DFT results

Calculations on the (11-20) surface of Zn2SSe (R3m) (5.8 Å film) with TPSS (remark: doubtful: it includes the strain energy of another functional's geometry) yield a surface energy σ of 0.36 J/m². When Nb (Im-3m) is measured, the mean surface energy is 2.1 J/m² (high temperature, printed temperature unit doubtful). With r²SCAN, we obtain for Nb(1 1 0) surface (film thickness 9.4 Å) (remark: doubtful: it includes the strain energy of another functional's geometry) a surface energy σ of 2.20 J/m².